1. MgY3Ga2 [P4/mmm]: HSE06 (remark: without LO-TO splitting) highest optical phonon frequency at Γ 231 cm^-1
2. alpha-magnesium, (0001) plane strained biaxially by +3%: PBEsol (remark: doubtful: the k-mesh, or the interpolation on it, may be too coarse; without LO-TO splitting) highest optical phonon frequency at Γ 252 cm^-1 [experiment: unstrained Mg (hcp, P63/mmc): highest zone-centre phonon 7.23 THz (290 K, Γ3+ mode, from force-constant fit to measured phonon data)]
3. MnFe2Pb3 [Cmmm]: PET-OMat-S (machine-learned potential) (remark: without LO-TO splitting) highest optical phonon frequency at Γ 202 cm^-1
4. MoV2N [P4/nmm]: HSE06 (remark: without LO-TO splitting) highest optical phonon frequency at Γ 582 cm^-1
5. C12H12N2Te2 [P-1], 8 GPa: rVV10 (remark: without LO-TO splitting) highest optical phonon frequency at Γ 3234 cm^-1
6. Al2NP [Cm]: PET-OMat-S (machine-learned potential) (remark: without LO-TO splitting) highest optical phonon frequency at Γ 665 cm^-1
7. Ti2SiGe [Pmmm]: PET-OMat-S (machine-learned potential) (remark: without LO-TO splitting) highest optical phonon frequency at Γ 355 cm^-1
8. Mg2PbSnSe4 [Pmm2]: MACE-MPA-0 (machine-learned potential) (remark: without LO-TO splitting) highest optical phonon frequency at Γ 216 cm^-1